Simulation summary

Q: What does PET-OMat-S (machine-learned potential) give for Fe5B2P (space group I4/mcm) (+1.5% biaxial strain in the (001) plane)?
A: The E_strain is 3.814 meV atom⁻¹ and the direction-averaged in-plane stress σ_ip (positive for tension) is 4.285 GPa.

Task: estimate the DFT (PBEsol) result for Ga2InAlO6 (space group P-3m1) (+0.5% equibiaxial strain in (0001)).
Answer: E_strain 0.532 meV atom⁻¹ and direction-averaged in-plane stress σ_ip (positive for tension) 1.858 GPa

Task: estimate the MACE-MPA-0 (machine-learned potential) result for WTaN2 (space group Cm) (-1.6% equibiaxial strain in (001)).
Answer: E_strain 4.879 meV atom⁻¹ and direction-averaged in-plane stress σ_ip (positive for tension) -4.103 GPa

Q: What does vdW-DF-cx give for ordered W0.5Mo0.5O3 (space group P4/n) (-2.25% [100] uniaxial strain, lateral dimensions fixed)?
A: The E_strain is 4.116 meV atom⁻¹ and the tension-positive uniaxial stress is -4.514 GPa.

Task: estimate the PET-OMat-S (machine-learned potential) result for GeSi2O6 (space group C222) (-2% [001] uniaxial strain).
Answer: E_strain 1.432 meV atom⁻¹ and tension-positive uniaxial stress -1.515 GPa

Task: estimate the PET-MAD-S 1.6+D3(BJ) (machine-learned potential) result for CdSnO3 (cadmium metastannate) (space group R32) (+1.5% [1-100] uniaxial strain).
Answer: E_strain 1.206 meV atom⁻¹ and tension-positive uniaxial stress 2.040 GPa

Q: What does DFT (PBEsol) give for Al2PAs (space group R3m) (-2.4% biaxial strain in the (11-20) plane)?
A: The E_strain is 12.76 meV atom⁻¹ and the direction-averaged in-plane stress σ_ip (positive for tension) is -3.925 GPa.

Task: estimate the PET-OMat-S (machine-learned potential) result for NiPdPtFe (space group P2/m) (+3% [100] uniaxial strain).
Answer: E_strain 9.764 meV atom⁻¹ and tension-positive uniaxial stress 7.918 GPa

Task: estimate the PET-OMat-S (machine-learned potential) result for ordered Hf0.25Ti0.75O2 (space group Immm) (+2.25% equibiaxial strain in (001)).
Answer: E_strain 19.20 meV atom⁻¹ and direction-averaged in-plane stress σ_ip (positive for tension) 11.65 GPa

Task: estimate the PET-OMat-S (machine-learned potential) result for PdNiZn2 (space group P4/mmm) (+1.6% uniaxial strain along [110], other dimensions held).
Answer: E_strain 2.328 meV atom⁻¹ and tension-positive uniaxial stress 3.456 GPa

Q: What does MACE-MPA-0 (machine-learned potential) give for Mn2FeCo (space group P4/mmm) (-2% uniaxial strain along [001])?
A: The E_strain is 2.225 meV atom⁻¹ and the tension-positive uniaxial stress is -3.156 GPa.

Task: estimate the RPBE result for HgCd6Te7 (space group R3m) (-1.5% [0001] uniaxial strain).
Answer: E_strain 1.143 meV atom⁻¹ and tension-positive uniaxial stress -0.636 GPa

Q: What does PET-OMAD-S (machine-learned potential) give for W4VSi10 (space group I4/mmm) (+1% equibiaxial strain in (100))?
A: The E_strain is 3.733 meV atom⁻¹ and the direction-averaged in-plane stress σ_ip (positive for tension) is 4.430 GPa.

Task: estimate the DFT (PBEsol) result for NbO2 (niobium(IV) oxide) (space group I4_1/a) (-0.75% equibiaxial strain in (001)).
Answer: E_strain 1.544 meV atom⁻¹ and direction-averaged in-plane stress σ_ip (positive for tension) -2.562 GPa

Q: What does DFT (PBE) give for HfSe2 (space group P21/c) (+2% biaxial strain in the (100) plane)?
A: The E_strain is 8.392 meV atom⁻¹ and the direction-averaged in-plane stress σ_ip (positive for tension) is 2.787 GPa.

Q: What does PET-MAD-S 1.6 (machine-learned potential) give for MoTi (space group Cmmm) (shear strain of +3.6% between the [100] and [010] directions)?
A: The E_strain is 3.456 meV atom⁻¹ and the τ_shear is 1.914 GPa.

Task: estimate the SevenNet-l3i5 (machine-learned potential) result for Ba2InNbO6 (space group P4/mmm) (-0.5% biaxial strain in the (001) plane).
Answer: E_strain 0.670 meV atom⁻¹ and direction-averaged in-plane stress σ_ip (positive for tension) -1.440 GPa

Q: What does PET-OMAD-S (machine-learned potential) give for W2Ba3O9 (space group R-3c) (shear strain of +2.25% between the [1-100] and [0001] directions)?
A: The E_strain is 0.286 meV atom⁻¹ and the τ_shear is 0.295 GPa.

Q: What does MACE-MPA-0+D3(BJ) (machine-learned potential) give for LaYAl2O6 (space group P4/mmm) (+2.25% shear strain between [110] and [001])?
A: The E_strain is -8.643 meV atom⁻¹ and the τ_shear is 3.041 GPa.

Task: estimate the PBE+D3(BJ) result for Ag2MnSiO4 (space group P-3m1) (+4.5% biaxial strain in the (0001) plane) (remark: doubtful).
Answer: E_strain 52.03 meV atom⁻¹

Q: What does PET-OMat-S (machine-learned potential) give for TiTaGe2Si2 (space group F222) (-1.5% uniaxial strain along [100])?
A: The E_strain is 2.746 meV atom⁻¹ and the tension-positive uniaxial stress is -3.910 GPa.

Q: What does PET-OMat-S (machine-learned potential) give for cuprite (dicopper oxide) (shear strain of +6.75% between the [001] and [110] directions)?
A: The E_strain is -1.187 meV atom⁻¹ and the τ_shear is 0.001 GPa.

Task: estimate the EAM (force field) result for AuPd (space group R-3m) (+1% equibiaxial strain in (0001)).
Answer: E_strain 2.053 meV atom⁻¹ and direction-averaged in-plane stress σ_ip (positive for tension) 2.031 GPa

Q: What does MACE-MPA-0 (machine-learned potential) give for NbLiSO (space group Pmm2) (-1.6% [100] uniaxial strain)?
A: The E_strain is 1.587 meV atom⁻¹ and the tension-positive uniaxial stress is -1.997 GPa.